Calculated properties

Formula & Space group & System & Theory & Remark & Result \\
\hline
amorphous SiCN:H dielectric whose H atomic fraction is 39% (represented by Si$_{36}$N$_{22}$C$_{28}$H$_{54}$) & - & one N2 molecule, at one cell's bottleneck, in a ring of 13 Si, 10 C and 3 N atoms, centred 1.78 Å from the nearest atom of the undisturbed glass, closest contact N to H 2.28 Å & PBE0-D3(BJ) on r2SCAN+rVV10 geometries & not checked against measurements; the glass is a bond-switching model & E$_a$ for permeation (highest transition state on the easiest route through the glass vs. the free gas) 0.47 eV; bottleneck energy of the easiest diffusion path through the glass, relative to the most stable site 0.73 eV \\
the reaction Mo(C6H6)2* + O* → Mo(C6H6)* + cyclo[CH(O)CHCHCHCHCH]* on Mo(110) & - & - & r2SCAN+rVV10//rev-vdW-DF2 & this method puts whole depositions too far uphill & reaction energy for separately adsorbed reactants and products -1.69 eV \\
monoclinic HfO$_2$ & P2$_1$/c & O self-interstitial (O$_\text{i}$), charge +1, spin 1/2, about C1 symmetry, nucleus: Hf with 8 O at 2.04 to 2.77 Å, 2.77 Å from the atom with the most spin & hybrid DFT (HSE06) & the isotropic part lacks core polarization & ¹⁷⁷Hf Fermi contact hyperfine interaction 4.39 MHz; axial part (A∥ − A$_{iso}$)/2 of the ¹⁷⁷Hf hyperfine tensor 1.69 MHz \\
amorphous InGaZnO$_4$ (a-InGaZnO$_4$) & - & Zn atom (bonded to 5 O; 3.89 Å from the defect) at an O vacancy (charge 0; the missing O was bonded to 1 In, 1 Ga and 2 Zn; nearest metals Zn at 1.5 Å, Ga at 2.0 Å, Zn at 2.3 Å, In at 2.9 Å and Ga at 3.3 Å) & DFT (r2SCAN) & not checked against measurements; a learned potential made the glass; with the core hole its sign may differ & initial-state ΔBE(Zn 1s) vs. the Zn mean in the defect-free film 0.28 eV; initial-state Zn 1s core-level binding energy shift relative to the same atom in the defect-free structure 0.11 eV \\
tetragonal Hf$_4$CuP & P4/mcc & r2SCAN structure & PBEsol + Boltzmann transport with a constant relaxation time & the same calculation in r2SCAN missed its lab check on Hall coefficients for a constant mean free path & ordinary low-field Hall coefficient R$_H$ for B ∥ a at 295 K (negative for electrons) -0.343 ×10⁻¹⁰ m³/C; ordinary weak-field Hall coefficient at 295 K with the field along the c axis (negative for electron-like carriers) 0.800 ×10⁻¹⁰ m³/C; direction-averaged ordinary low-field Hall coefficient R$_H$ at 295 K (negative for electrons) 0.038 ×10⁻¹⁰ m³/C \\
clean GaN(11-20) surface & - & reaction N2H4(g) → N2H3* + H* (dissociative adsorption; N2H3 goes to the Ga atom and H to the N atom) at two bonded surface atoms (bare Ga and bare N), 1.14 nm² cell & transition-state theory on RPBE//r2SCAN+rVV10 & r2SCAN+rVV10 missed its lab check on barriers & log10(r/s⁻¹) per free site from the gas at 1 Torr and 700 °C 0.6; log10(r/s⁻¹) per free site from the gas at 1 Torr and 900 °C 0.9; log10(r/s⁻¹) per free site from the gas at 1 Torr and 1100 °C 1.1; log10(k$_f$/s⁻¹) at 700 °C starting from the adsorbed pre-reaction complex 7.8; log10(k$_f$/s⁻¹) at 900 °C starting from the adsorbed pre-reaction complex 8.9; log10(k$_f$/s⁻¹) at 1100 °C starting from the adsorbed pre-reaction complex 9.8 \\
sapphire (Al$_2$O$_3$) & - & Al-site P (P$_\text{Al}$), charge +1, spin 1/2, about C3 symmetry, nucleus: Al with 6 O at 1.83 to 1.97 Å, 3.67 Å from the atom with the most spin, mean of 3 alike & PBEsol on HSE06 geometries & this charge is never the stable one & e²qQ/h of ²⁷Al -2.61 MHz; Voronoi spin population of the atom 0.004 electrons \\
(2×2) phase of fcc-site O on Ir(111) at 1/4 ML coverage & - & C atom (bonded to H and 2 C, and to Ir of the surface; C-C 1.42 to 1.49 Å, C-surface Ir 2.23 Å) of intact adsorbed pyrrole, coverage 0.98 per nm² & r2SCAN+rVV10 & a bond of the surface opens & carbon–hydrogen bond length 1.08 Å; height along the surface normal, measured from the adsorbate-free slab's topmost heavy atom 1.0 Å \\
wurtzite ZnO with Ca on 25% of the cation sites & - & (0001) film at 0% biaxial strain, one quasi-random Zn36Ca12O48 cell, single domain & r2SCAN+rVV10 & not checked against measurements & elastic modulus C11 172 GPa; elastic modulus C12 116 GPa; elastic modulus C13 102 GPa; elastic modulus C33 136 GPa; elastic modulus C44 34 GPa \\
amorphous InGaZnO_x (In/Ga/Zn molar ratio 2/2/1) & - & In atom (neighbours O at 2.10, 2.14, 2.15 and 2.18 Å; H at 1.98 Å; nearest metal Ga at 3.21 Å; 1.98 Å from the defect) at interstitial H (charge -1; as H on metal; nearest metals In at 2.0 Å, Ga at 2.1 Å, In at 2.2 Å, Ga at 2.6 Å and Ga at 3.0 Å) & HSE06 on r2SCAN geometries & such values missed their lab check, which had only other elements; a learned potential made the glass; usually not the lowest form at this charge & C_Q(¹¹⁵In) 177 MHz; η (EFG) 0.77 \\
the gas-phase dissociative electron attachment e⁻ + WH2F2 → WHF2 + H⁻ & - & - & ωB97M-V//ωB97X-D3(BJ) & not checked against measurements; a ground state's spin is unsure & minimum energy thermochemically required for the reaction at 0 K 2.25 eV \\
cubic CdTe & F-43m & 90° partial dislocation of Shockley type, Burgers vector 1/6⟨112⟩, line along ⟨110⟩, glide plane (111), core structure: glide set, unreconstructed, dipole array with cores 22 Å apart & DFT (r2SCAN) & not checked against measurements & elastic energy prefactor Kb²/(4π) of the dislocation line 0.078 eV/Å; average excess volume per unit length of the Cd-core and Te-core dislocations 1.0 Å³/Å \\
bcc Mo(001) / bcc W(001) junction & - & listed from the bottom up, strained by up to 0.3%, close-packed rows parallel & DFT (r2SCAN) & an idealized interface & electrons lost per unit area by the lower Mo (Bader analysis, negative if gained) 0.6 e/nm²; electrons lost per unit area by the upper W (Bader analysis, negative if gained) -0.6 e/nm² \\
surface reaction Ti(NH$_3$)Cl$_2$_ads → TiCl$_2$_ads + NH$_3$_ads at the N/Ti-terminated (100) surface of TiN & - & - & harmonic transition-state theory on RPBE//rev-vdW-DF2 & - & log10 k$_f$(200 °C) in s⁻¹ 8.2; log10 k$_f$(300 °C) in s⁻¹ 8.9; log10 k$_f$(400 °C) in s⁻¹ 9.5; log10 k$_b$ (s⁻¹ per site, unit coverages) at 300 °C 10.1 \\
alpha-Si$_3$N$_4$ & - & interstitial B atom (B$_\text{i}$), in the growth that favours it most, with chemical potentials relative to the elements of -0.52 eV for B & r2SCAN with HSE06 band edges & a lower state may be missing; an unsure finite-size correction; not checked against measurements & E$_{form}$ at the VBM (q = +3) -0.99 eV; E$_{form}$ at the VBM (q = -5) 31.27 eV \\
HF adsorbed on fluorinated rutile GeO2(110), with 5.6 terminal F and 5.6 bridging F per nm² & - & coverage 0.93 per nm², intact & HSE06-D3//r2SCAN+rVV10 & not checked against measurements; depends on the slab's thickness & E$_{ads}$ (negative for stable adsorption) -0.27 eV \\
gas-phase reaction CH2CCHC(CH2)OH → CH2CCHCCH + H2O & - & - & CCSD(T)//PBE0-D3(BJ) & not checked against measurements & ΔH_298K of reaction 123.5 kJ/mol \\
single Au atom on suspended single-layer 1T-TiS$_2$ with one V_S in the top face & - & where it lands from below & r2SCAN+rVV10 & this method missed its lab check & atom height above the monolayer mid-plane -2.82 Å \\
amorphous SiO2 with 4.1 OH per nm² & - & band of the skeletal bend at Si bonded to C and three O (mixed with the antisymmetric Si-O stretch of O bonded to C and Si; one mode per cell) at the reacting site after the step O-H* + Si(nPr)(OMe)3 → O-Si(nPr)(OMe)2* + MeOH, 1.5 nm² cell & r2SCAN+rVV10 & not checked against measurements; one small patch, and a learned potential made the glass; the product may have lower forms & out-of-plane IR intensity per cell 0.2 km/mol \\
amorphous AlN & - & reaction Al-N + H2 → Al-H + H-N of one molecule with one Al-N bond, at one 1.97 Å bond picked as typical, with the attacked Al bonded to 4 N, and the leaving N to 4 Al at angles of 89°, 107° and 112° to the bond & transition-state theory on r2SCAN+rVV10 & not checked against measurements; a learned potential made the glass; other bonds change too; may be several orders of magnitude too high; the search is unsure in glasses with a metal; leaves out any barrier to the bond's final parting; no tunnelling or back reaction & decadic logarithm of the rate coefficient in s⁻¹ for a molecule in the site neighbouring the bond at 25 °C -7.2; log₁₀ of the pseudo-first-order rate constant per bond in s⁻¹, in equilibrium with gas at 1 bar and 25 °C -36.9 \\
gas-phase reaction Fe(dmae)3 → Fe(dmae)2 + dmae & - & dmae: 2-dimethylaminoethoxo & PBE0-D3(BJ) & not checked against measurements; a ground state's spin is unsure & enthalpy of bond dissociation at 298 K 244.6 kJ/mol; ΔS(298 K, 1 bar) for the reaction 214 J/(mol K) \\
the gas-phase protolysis PtCl2(CO)2 + CH3CH(CH3)OH → Pt(CH3CH(CH3)O)Cl(CO)2 + HCl & - & - & transition-state theory with Eckart tunneling on PW6B95-D3(BJ)//ωB97X-D3(BJ) & the same calculation in ωB97M-V missed its lab check on rates & log10(k$_∞$/cm³ molecule⁻¹ s⁻¹) at 100 °C -28.1; log10(k$_∞$/cm³ molecule⁻¹ s⁻¹) at 200 °C -25.5; log10(k$_∞$/cm³ molecule⁻¹ s⁻¹) at 300 °C -23.8; log10(k$_∞$/cm³ molecule⁻¹ s⁻¹) at 400 °C -22.6 \\
amorphous InGaZnO_x (In/Ga/Zn molar ratio 1/3/6) & - & O atom (neighbours Zn at 1.85 Å (which has 3 O), Zn at 1.97 Å (5 O), In at 2.08 Å (4 O); 2.81 Å from the defect) at an O vacancy holding one H (charge +1; as H on metal; the missing O was bonded to 1 In, 1 Ga and 2 Zn; nearest metals Ga at 1.9 Å, Zn at 2.0 Å, Zn at 2.4 Å, In at 2.8 Å and Zn at 3.6 Å) & LAK ΔSCF on r2SCAN geometries & not checked against measurements; a learned potential made the glass; without the cell's charged background, about 0.2 eV higher per unit of positive charge & oxygen 1s core-level binding energy minus its mean value in the film without defects -0.40 eV \\
Pca2₁ Hf$_{0.5}$Zr$_{0.5}$O$_2$ with 3.12% Zn on cation sites, compensated by vacancies on 1.56% of O sites & - & (001) film at +2% biaxial strain, one quasi-random Zr16Hf15ZnO63 cell & DFT (LDA) & not checked against measurements & a 5.294 Å; lattice constant b 5.095 Å; c lattice parameter 4.963 Å \\
one F atom replacing one O atom in amorphous In-Ga oxide (In:Ga atomic ratio 1:2) & - & at an O site originally bonded to Ga at 1.90 Å, Ga at 1.90 Å, Ga at 1.97 Å, In at 2.54 Å, Fermi level at the conduction band minimum, against ½F2 and ½O2 & DFT (r2SCAN) & a learned potential made the glass; not checked against measurements; one site in one model; in a larger cell the conduction band may take its electrons; includes a lasting rearrangement of the glass & formation energy in charge state -1 2.02 eV \\
hexagonal InN & P6$_3$mc & IDB* configuration of the (10-10) inversion domain boundary, under 2% compressive biaxial strain in the plane, repeated every 32 Å & DFT (r2SCAN) & not checked against measurements; a shift away from the gap comes only from the repetition & calculated narrowing of the energy gap E$_g$ -0.001 eV; valence-band offset relative to the perfect crystal (positive when the edge is higher) 0.006 eV; CBM shift relative to the perfect crystal 0.007 eV \\
otherwise H-terminated Si(001)-2×1 & - & band of the symmetric Si-H stretch of SiH2 bonded to Cl and Si (one mode per cell) at the reacting site after the step SiH2Cl2(g) → SiH2Cl* + Cl* (at the two atoms of one dimer (bare Si and bare Si)), 2.4 nm² cell & rev-vdW-DF2 & the product may have lower forms & average bond length for the stretching mode 1.496 Å \\
monoclinic P21/c ZrO$_2$ with 12.5% cation-site Ga doping and 3.12% of O sites vacant for charge compensation & - & clamped to the polar phase's (001) plane at +2% biaxial strain, in its own lowest orientation, one quasi-random Zr28Ga4O62 cell & DFT (LDA) & not checked against measurements & shortest lattice parameter of the pseudocubic cell 5.041 Å; intermediate pseudocubic lattice parameter 5.103 Å; long-axis lattice parameter of the pseudocubic cell 5.295 Å \\
pristine (0001) facet of Co & - & ordered monolayer of the sulfonic acid C8H18O3S (R-SO3H → RSO3* + ½ H2, R = octyl) & r2SCAN+rVV10 on rev-vdW-DF2 geometries & not checked against measurements; a small difference, which magnifies errors & reaction energy per additional molecule as coverage goes from 3.17 to 3.81 nm⁻² (negative if favourable) -2.3 eV; reaction energy per additional molecule as coverage goes from 3.81 to 4.76 nm⁻² (negative if favourable) -2.2 eV \\
Sc-doped wurtzite AlN with Sc on 16.7% of cation sites & - & (0001) film at +1% biaxial strain, one quasi-random Al40Sc8N48 cell & r2SCAN+rVV10 & - & cell volume per cation 22.11 Å^3; c/a 1.541; internal parameter u averaged over the cell 0.3914; average in-plane stress (positive = tensile, negative = compressive) 3.7 GPa \\
cyclo[CH$_2$CH$_2$CH$_2$CH$_2$CH$_2$CH$_2$CHCH]* → cyclo[CH$_2$CH$_2$CH$_2$CHCH$_2$CH$_2$CHCH]* + H* on Cu(111) & - & - & r2SCAN+rVV10//rev-vdW-DF2 & not checked against measurements & reaction energy for separately adsorbed reactants and products 1.02 eV \\
amorphous InGaZnO_x (In/Ga/Zn molar ratio 1/1/2) & - & O atom (bonded to 2 In and 2 Zn at 2.06 to 2.17 Å), defect-free, quenched sample 2 & HSE06 on r2SCAN geometries & such values missed their lab check; a learned potential made the glass; the sign means little, as η is near 1 & ¹⁷O quadrupolar coupling constant C_Q -3.11 MHz \\